Simulation summary

compound & space group & case & theory & remark & result \\
\hline
amorphous Si2N2O with 1.7 × 10¹⁴ NH2/cm², 3.4 × 10¹⁴ OH/cm² and 3.4 × 10¹⁴ NH/cm² & - & etch step (*N)(*O)2Si(OH) + H2O(g) → (*N)(*O)Si(OH)2 + *OH (H2O breaking the Si-O back bond, with a neighbouring group of the surface as the proton's relay), four-coordinate Si site, Si-O = 1.62/1.63/1.63 Å and Si-N = 1.71 Å in the initial state, 1.63 Å bond dissociates, 1.18 nm² periodic cell & r2SCAN+rVV10 & not checked against measurements; its edge-sharing tetrahedra may be unusually reactive; one patch of a glass that a learned potential made; one site of one small amorphous model; the surface is metastable, as it has a lower form & energy of the product state with respect to the non-interacting reactants 0.03 eV \\
HfZrO4 & Pc & vacancy of O next to a vacancy of O, on the O site with 2 Hf + 2 Zr neighbours at a mean 2.19 Å and the O site with 2 Hf + 2 Zr neighbours at a mean 2.19 Å, net spin 1 μB at charge -1 and 0 μB at charge -2, in a metastable form at charge -2 & DD-r2SCAN + one-dimensional multiphonon theory with HSE06 coupling & one charge is never the lowest (negative U); from an extrapolated curve; such values missed their lab check badly, and real capture can be far faster & σn(T = 300 K) for direct multiphonon capture of an electron at a defect of charge -1 5.3e-17 cm² \\
α-cristobalite SiO2(101) surface with 4.9 single silanol groups per nm² & - & band of the Mo-O stretch of O bonded to Mo and Si (mixed with the Si-O stretch of O bonded to Mo and Si; bend of OH bonded to Si; one mode per cell) at the reacting site after the step O-H* + MoCl5 → O-MoCl4* + HCl, cell area 1.6 nm² & r2SCAN+rVV10 & such values missed their lab check in r2SCAN+rVV10; the product may have lower forms & harmonic frequency 961 cm⁻¹ \\
organosilica glass (SiCOH) with Si:CH3 = 3:2 (model composition Si27C18O45H54) & - & one H2O molecule, at one cell's bottleneck, in a ring of 12 Si and 12 O atoms, centred 2.22 Å from the nearest atom of the undisturbed glass, closest contact H to H 1.95 Å & PBE0-D3(BJ) on r2SCAN+rVV10 geometries & not checked against measurements; the glass is a bond-switching model; a lower path may be missing & percolation barrier for permeation through the glass, measured from the free gas 0.17 eV; diffusion barrier (highest point on the lowest-barrier path through the glass, relative to the lowest-energy site) 0.59 eV \\
hexagonal La2O3 & P-3m1 & F on O's site next to Si on La's site, charge 0, on the O site with 4 La at 2.37 to 2.45 Å, atom: F with 3 La at 2.46 to 2.50 Å and 3 O at 2.80 to 3.08 Å, part of the defect & HSE06 ΔSCF on r2SCAN geometries & such values missed their lab check, which had only other elements & F 1s binding energy minus that of fluorine substituting for oxygen in charge state +1 -0.71 eV \\
Ni(CH2CHCH2)2 adsorbate on delta-Ni2Si(100) indexed with b < a < c, Ni termination, precovered with CH2CHCH2 at 2.9 nm⁻² & - & surface cell area 1.05 nm² & optB88-vdW//rev-vdW-DF2 & the same calculation in rev-vdW-DF2 missed its lab check on clean surfaces & adsorption energy ΔE_ads (exothermic negative) -0.92 eV; adsorption energy difference from the bare surface (positive if weaker) 2.01 eV \\
HI adsorbed on Si-terminated NbSi2(10-12) precovered with 9.8 Si per nm² & - & 1.53 nm² cell & RPBE//rev-vdW-DF2 & the same calculation in rev-vdW-DF2 missed its lab check on clean surfaces; an adsorbed state may be short-lived & adsorption energy ΔE_ads (exothermic negative) 0.15 eV \\
SiBrI* → SiI* + Br* on Si-terminated ZrSi2(021) (c < a < b) & - & - & optB88-vdW//rev-vdW-DF2 & not checked against measurements & reaction energy for separately adsorbed reactants and products -0.89 eV \\
the reaction AlI3* → AlI2* + I* on Al-terminated Al3Ti(110) precovered with 8.6 CH3 per nm² & - & 1.4 nm² cell & RPBE//rev-vdW-DF2 & the layer has a lower arrangement that the search missed; the layer is metastable; only an estimate, as no saddle converged; it binds differently on the clean surface & transition-state energy relative to that on the clean surface, both referenced to the gas phase 5.68 eV \\
4H-silicon carbide & - & Ga_Si-O_i pair, 4H polytype, charge 0, spin 1/2, on the quasi-cubic site of Si, about Cs symmetry, nucleus: Si with 4 C at 1.86 to 1.89 Å, 4.46 Å from the atom with the most spin, mean of 2 alike & PBEsol on HSE06 geometries & - & N↑ − N↓ in the atom's Voronoi cell 0.009 electrons \\
interstitial O near the interface of SiO2 on the polar faces of GaN & - & 6.2 Å into the amorphous SiO2 from interface 1, the Ga face, (0001), of GaN against SiO2, bonded to 1 O + 1 Si at charge +1, bonded to 1 Ga + 1 Si at charge -2, Fermi level at the VBM of GaN, against O2 molecules & DFT-HSE06 & one site in one model; its depth differs with its charge; not checked against measurements & formation energy of the defect with charge q = +1 1.71 eV; formation energy of the defect with charge q = -1 3.00 eV; formation energy of the defect with charge q = -2 5.63 eV \\
amorphous In-Ga-Zn oxide (In:Ga:Zn = 1:4:1) & - & O atom (bonded to 1 In and 2 Ga; 3.31 Å from the defect) at an O vacancy (charge 0; the missing O was bonded to 3 Ga; nearest metals Ga at 1.4 Å, Ga at 1.7 Å, Ga at 2.4 Å, Ga at 3.5 Å and In at 3.6 Å) & LAK on r2SCAN geometries & such values missed their lab check; a learned potential made the glass & ¹⁷O quadrupole coupling C_Q (eQV_zz/h) 5.07 MHz \\
amorphous Ga-Zn-O with Ga:Zn = 5:1 & - & Ga atom (neighbours O at 1.84, 1.84, 1.87 and 1.87 Å; nearest metal Ga at 2.92 Å; 2.0 Å from the defect) at an O vacancy (charge +2; the missing O was bonded to 3 Ga; nearest metals Ga at 1.8 Å, Ga at 2.0 Å, Ga at 2.4 Å, Ga at 3.2 Å and Ga at 3.2 Å) & HSE06 ΔSCF on r2SCAN geometries & not checked against measurements; a learned potential made the glass; without the cell's charged background, about 0.2 eV higher per unit of positive charge & ΔBE(Ga 2p) relative to the Ga mean in the defect-free film 0.48 eV \\
bare zinc-blende ZnS(110) & - & intact adsorbed HfCl4, at a coverage of 0.82/nm² & r2SCAN on r2SCAN+rVV10 geometries & - & vacuum level (VL) shift due to the adsorbate, referenced to the adsorbate-free surface 0.52 eV \\
beta-silicon nitride & P6_3/m, #176 & Ge_Si-Hf_Si pair, ground-state configuration in each charge state & DFT-r2SCAN & the pair may not be bound; not checked against measurements & Ω_rel at q = 0 16.2 Å3; slope of the defect formation energy versus biaxial strain in the (001) plane (tensile positive) for charge state 0 -338 meV/%; strain sensitivity of the defect formation energy under [100] uniaxial tensile stress, signed minimum over orientations (q = 0) -150 meV/%; dE_f/dε for uniaxial stress ∥ [100] (ε > 0 in tension, q = 0, max. over orientations) -71 meV/% \\
RuO2 & P42/mnm & interstitial P, under 1 bar of P2, if no compound forms & PBEsol on rescaled r2SCAN geometries & not checked against measurements; run without spin, though r2SCAN would give the crystal moments & base-10 logarithm of the solid solubility of phosphorus at 800 °C in atoms per matrix atom -2.0 \\
amorphous In-Ga-O with In:Ga = 2:1 & - & O atom (neighbours Ga at 1.85 Å (which has 4 O), Ga at 1.86 Å (4 O), In at 2.21 Å (4 O)), quenched structure 1, no defects, broadening of 1 eV, energy axis shifted so the ZnO peak matches experiment & r2SCAN with half a core hole & not checked against measurements; a learned potential made the glass & X-ray absorption cross-section σ at O K-edge peak 1 of 3 1.21 Mb; absolute height of the 2nd of 3 peaks in the oxygen K-edge absorption spectrum 1.16 Mb; maximum cross-section of the 3rd of 3 peaks in the O K-edge absorption spectrum 0.46 Mb \\
a free-standing (0001) film of 6 cation layers cut from wurtzite (P63mc) AlN & - & 2×2 cell, with 1 × (Cl⁻ added on the positive face and H⁺ added on the negative face) per 33 Å² cell, faces named by its polarization as cut & r2SCAN+rVV10 & not checked against measurements; the film left that phase as it relaxed, and what it became depends on the search & excess stress per surface in the direction of the 6.20 Å cell edge (positive values tensile) -2.32 N/m; excess stress per surface transverse to the 6.20 Å cell edge (positive values tensile) -1.62 N/m; absolute in-plane excess shear stress per surface parallel to the 6.20 Å cell edge 0.00 N/m \\
Ru substituting for Ni at the coincidence interface of Si-terminated NiSi2(111) with O-terminated α-quartz SiO2(0001) & - & area per solute 0.88 nm², supercell with 7:4 surface cells, rotation angle 19.1°, in-plane strains in SiO2 of 2.4% and 2.4% & RPBE & not checked against measurements; an idealized interface, with no sites tried inside the SiO2; the partner has distorted & lowest segregation energy, referenced to a substitutional site in bulk NiSi2 (negative values favour segregation) -0.01 eV \\
Janus monolayer SiGeSe2 of SnS type with Si–Se in the top sublayer and Ge–Se in the bottom sublayer & - & relaxed from a polar start & DFT-PBEsol & not checked against measurements; another form is lower than the polar one & lattice parameter (armchair) 4.052 angstrom; zigzag lattice constant 3.876 angstrom; height difference h between the uppermost and lowermost atomic planes 2.58 angstrom; polar displacement of the metal atoms along the armchair direction 0.283 angstrom; in-plane polarization P_2D 339 pC/m; electrostatic potential offset of the upper vacuum from the lower vacuum -0.353 V \\
β-Ga2O3 & C2/m & C on O's site next to Ca on Ga's site, charge 0, spin 1/2, on the O site with 3 Ga at a mean 1.91 Å and the Ga site with 6 O at a mean 2.00 Å, about C1 symmetry, nucleus: O with 3 Ga at 1.83 to 1.99 Å, 2.71 Å from the atom with the most spin & PBEsol on HSE06 geometries & - & ¹⁷O A_iso -24.2 MHz; axial component of the ¹⁷O hyperfine tensor, (A∥ − A_iso)/2 -5.04 MHz; nuclear quadrupole coupling constant of ¹⁷O 4.72 MHz; N↑ − N↓ in the atom's Voronoi cell 0.033 electrons \\
gaseous Al(CF3) & - & name: (trifluoromethyl)aluminium & binary-encounter-Bethe (BEB) theory on G0W0 levels//ωB97X-D3(BJ) & not checked against measurements & total electron-impact ionization cross section Q_ion(10 eV) 0.150 Å²; total electron-impact ionization cross section Q_ion(12 eV) 0.514 Å²; total electron-impact ionization cross section Q_ion(15 eV) 1.11 Å²; total electron-impact ionization cross section Q_ion(20 eV) 2.51 Å²; total electron-impact ionization cross section Q_ion(30 eV) 4.97 Å²; total electron-impact ionization cross section Q_ion(50 eV) 7.27 Å² \\
amorphous oxide with a metal composition of In:Ga:Zn = 1:1:2 & - & Zn atom (neighbours O at 1.94, 1.98 and 2.08 Å; H at 1.66 Å; nearest metal Zn at 2.68 Å; 1.66 Å from the defect) at an O vacancy holding one H (charge +1; as H on metal; the missing O was bonded to 1 In and 2 Zn; nearest metals Zn at 1.9 Å, Zn at 1.9 Å, In at 2.8 Å, Ga at 3.2 Å and Ga at 3.4 Å) & DFT-r2SCAN & not checked against measurements; a learned potential made the glass; without the cell's charged background, about 0.2 eV higher per unit of positive charge; with the core hole its sign may differ & Zn 1s binding energy shift in the initial-state approximation, relative to the Zn mean in the pristine film 0.79 eV; Zn 1s binding energy shift in the initial-state approximation, relative to the same atom without the defect 0.57 eV \\
zircon-type ZrSiO4 & - & Al_Si defect, total magnetic moment 1 μB for q = 0 and 0 μB for q = -1 & DFT-HSE06 & the same atoms are lower as another defect; such energies were too low in their lab check & vertical photoluminescence energy for electron capture at charge 0 4.49 eV; vertical valence-band-to-defect transition energy, initial charge 0 1.97 eV \\